First-principles data

Calculations on MgPt2Sn3Sr2 (Cm) with r2SCAN yield a mean Bader effective charge QB of Sr of 1.36 e, a mean Bader effective charge QB of Mg of 1.43 e, a mean Bader effective charge QB of Pt of -1.86 e and a mean Bader effective charge QB of Sn of -0.14 e. With r²SCAN+rVV10, we obtain for AgNa2Se4U (P2/m) a mean Bader effective charge QB of Na of 0.85 e, a mean Bader effective charge QB of Ag of 0.43 e, a mean Bader effective charge QB of U of 2.00 e and a mean Bader effective charge QB of Se of -1.03 e. Calculations on CrEuF6 (Fm-3m) with r²SCAN+U yield a mean Bader effective charge QB of Eu of 2.34 e, a mean Bader effective charge QB of Cr of 2.12 e and a mean Bader effective charge QB of F of -0.74 e. With r2SCAN, we obtain for Sr3Ru4O12 (I4/mmm) a mean Bader effective charge QB of Sr of 1.64 e, a mean Bader effective charge QB of Ru of 2.00 e and a mean Bader effective charge QB of O of -1.07 e. Calculations on Ga5NiZr (P4/mmm) with r2SCAN yield a mean Bader effective charge QB of Zr of 1.35 e, a mean Bader effective charge QB of Ni of -0.56 e and a mean Bader effective charge QB of Ga of -0.16 e. Calculations on HfMn2Pd8 (C2/m) with r2SCAN yield a mean Bader effective charge QB of Hf of 1.87 e, a mean Bader effective charge QB of Mn of 0.88 e and a mean Bader effective charge QB of Pd of -0.45 e. With r²SCAN+rVV10, we obtain for CsI6Tl2Y (R3) a mean Bader effective charge QB of Cs of 0.84 e, a mean Bader effective charge QB of Tl of 0.60 e, a mean Bader effective charge QB of Y of 1.99 e and a mean Bader effective charge QB of I of -0.67 e. With r²SCAN+rVV10, we obtain for AuLaSrTe3 (Cmcm) a mean Bader effective charge QB of Sr of 1.50 e, a mean Bader effective charge QB of La of 1.73 e, a mean Bader effective charge QB of Au of -0.45 e and a mean Bader effective charge QB of Te of -0.93 e. Calculations on As2CaNi (I4/mmm) with r2SCAN yield a mean Bader effective charge QB of Ca of 1.41 e, a mean Bader effective charge QB of Ni of -0.01 e and a mean Bader effective charge QB of As of -0.70 e. With r2SCAN, we obtain for Nb13Ru3 (Amm2) a mean Bader effective charge QB of Nb of 0.28 e and a mean Bader effective charge QB of Ru of -1.22 e. With r²SCAN+rVV10, we obtain for Br15La10Re2 (P-1) a mean Bader effective charge QB of La of 1.55 e, a mean Bader effective charge QB of Re of -2.18 e and a mean Bader effective charge QB of Br of -0.74 e. With r2SCAN, we obtain for Nb14MoGa (P4/mmm) a mean Bader effective charge QB of Nb of 0.11 e, a mean Bader effective charge QB of Mo of -0.65 e and a mean Bader effective charge QB of Ga of -0.86 e. Calculations on BiNiNpO6 (P-31c) with r²SCAN+U yield a mean Bader effective charge QB of Bi of 2.11 e, a mean Bader effective charge QB of Ni of 1.35 e, a mean Bader effective charge QB of Np of 2.92 e and a mean Bader effective charge QB of O of -1.06 e. Calculations on Ni3Ti4Zn (R-3m) with r2SCAN yield a mean Bader effective charge QB of Ti of 1.26 e, a mean Bader effective charge QB of Ni of -1.43 e and a mean Bader effective charge QB of Zn of -0.74 e. Calculations on I6O18Rb2Sn (R-3) with r2SCAN yield a mean Bader effective charge QB of Rb of 0.90 e, a mean Bader effective charge QB of Sn of 2.66 e, a mean Bader effective charge QB of I of 2.71 e and a mean Bader effective charge QB of O of -1.15 e. With r²SCAN+rVV10, we obtain for BaAu2GeSe2S2 (C2) a mean Bader effective charge QB of Ba of 1.55 e, a mean Bader effective charge QB of Au of 0.02 e, a mean Bader effective charge QB of Ge of 1.20 e, a mean Bader effective charge QB of Se of -0.61 e and a mean Bader effective charge QB of S of -0.79 e. With r²SCAN+rVV10, we obtain for AgSiSr2 (R3m) a mean Bader effective charge QB of Sr of 0.99 e, a mean Bader effective charge QB of Ag of -0.84 e and a mean Bader effective charge QB of Si of -1.15 e. With r²SCAN+rVV10, we obtain for AcBaNO (Pca2_1) a mean Bader effective charge QB of Ba of 1.44 e, a mean Bader effective charge QB of Ac of 1.96 e, a mean Bader effective charge QB of O of -1.48 e and a mean Bader effective charge QB of N of -1.91 e. With r²SCAN+rVV10, we obtain for CrSeTe (P2_1/m) a mean Bader effective charge QB of Cr of 1.08 e, a mean Bader effective charge QB of Te of -0.37 e and a mean Bader effective charge QB of Se of -0.70 e. Calculations on Cd2K2O6Po (C2/m) with r2SCAN yield a mean Bader effective charge QB of K of 0.86 e, a mean Bader effective charge QB of Cd of 1.28 e, a mean Bader effective charge QB of Po of 2.91 e and a mean Bader effective charge QB of O of -1.20 e. With r²SCAN+rVV10, we obtain for RbP2Po (P21/m) a mean Bader effective charge QB of Rb of 0.77 e, a mean Bader effective charge QB of P of -0.15 e and a mean Bader effective charge QB of Po of -0.46 e. Calculations on Bi3F17Sr4 (P1) with r2SCAN yield a mean Bader effective charge QB of Sr of 1.74 e, a mean Bader effective charge QB of Bi of 2.28 e and a mean Bader effective charge QB of F of -0.81 e. Calculations on Ba2O6SrW (I4/m) with r2SCAN yield a mean Bader effective charge QB of Ba of 1.60 e, a mean Bader effective charge QB of Sr of 1.59 e, a mean Bader effective charge QB of W of 3.14 e and a mean Bader effective charge QB of O of -1.32 e. With r2SCAN, we obtain for La6Ru2Zn (C2/m) a mean Bader effective charge QB of La of 0.78 e, a mean Bader effective charge QB of Ru of -1.63 e and a mean Bader effective charge QB of Zn of -1.41 e. With r2SCAN, we obtain for FePt3Sc4 (P4/mmm) a mean Bader effective charge QB of Sc of 1.59 e, a mean Bader effective charge QB of Fe of -1.26 e and a mean Bader effective charge QB of Pt of -1.70 e. Calculations on Cl6In2MnV (P-1) with r²SCAN+U yield a mean Bader effective charge QB of Mn of 1.49 e, a mean Bader effective charge QB of In of 0.84 e, a mean Bader effective charge QB of V of 1.46 e and a mean Bader effective charge QB of Cl of -0.77 e. Calculations on Ag6CaZn6 (Immm) with r2SCAN yield a mean Bader effective charge QB of Ca of 1.42 e, a mean Bader effective charge QB of Ag of -0.31 e and a mean Bader effective charge QB of Zn of 0.07 e. With r²SCAN+rVV10, we obtain for HfPbTe4Tl2 (C2/c) a mean Bader effective charge QB of Tl of 0.47 e, a mean Bader effective charge QB of Pb of 0.77 e, a mean Bader effective charge QB of Hf of 1.85 e and a mean Bader effective charge QB of Te of -0.89 e. With r2SCAN, we obtain for FeTa2W (P4/mmm) a mean Bader effective charge QB of Ta of 0.75 e, a mean Bader effective charge QB of W of -0.78 e and a mean Bader effective charge QB of Fe of -0.73 e. Calculations on Y4Ru2CuZn (R-3m) with r2SCAN yield a mean Bader effective charge QB of Y of 1.51 e, a mean Bader effective charge QB of Ru of -2.01 e, a mean Bader effective charge QB of Cu of -1.09 e and a mean Bader effective charge QB of Zn of -0.92 e. With r²SCAN+rVV10, we obtain for Cl6LiNbRb (P-31c) a mean Bader effective charge QB of Rb of 0.89 e, a mean Bader effective charge QB of Li of 0.91 e, a mean Bader effective charge QB of Nb of 2.22 e and a mean Bader effective charge QB of Cl of -0.67 e. Calculations on Mg4PtRh3 (I4/mmm) with r2SCAN yield a mean Bader effective charge QB of Mg of 1.60 e, a mean Bader effective charge QB of Rh of -1.49 e and a mean Bader effective charge QB of Pt of -1.90 e.